DFT results

P-4m2 CdZnTe2(001) [zincblende (100)] on Cmcm InBr(010); r²SCAN+rVV10; work of separation 0.32 J m⁻²; d_min (film–substrate) 2.67 Å; interface dipole 0.73 eV
VPt2/β-Ga2O3(001) Schottky junction; r2SCAN; interface energy per unit area 1.57 J m⁻²
P63/mmc NbSe2(0001) on F-43m SiC(110); r²SCAN+rVV10 (remark: this method failed a lab check: work of separation); work of separation 0.68 J m⁻²
GaP channel with a Zr0.9Ga0.1O1.95 dielectric; r²SCAN with hybrid band edges (remark: a learned potential made the glass; this method failed its lab check); conduction band offset (Zr0.9Ga0.1O1.95 minus GaP) 0.969 eV; valence band offset (barrier for holes from GaP into Zr0.9Ga0.1O1.95) 2.44 eV
I-42m Cu2ZnSiTe4(001) on P42/nmc ZrO2(001); r²SCAN+rVV10; work of separation 0.52 J m⁻²; d_min (film–substrate) 1.95 Å; interface dipole 0.46 eV
lanthanum gallium oxide (LaGaO3) (space group Pnma, no. 62); r2SCAN (remark: a coarse k-mesh leaves it low); high-frequency dielectric constant 4.6
monoclinic La2Si2O7(011)/columbite CaNb2O6(110); r²SCAN+rVV10; work of separation 1.25 J m⁻²; d_min (film–substrate) 1.99 Å; interface dipole -2.01 eV
hexagonal AuSn(10-10) on a cubic MgAl2O4(100) substrate; r²SCAN+rVV10 with HSE06 band edges (remark: this method failed a lab check: a barrier's change between two metals on one substrate); n-type Schottky barrier 2.85 eV; p-type Schottky barrier 4.42 eV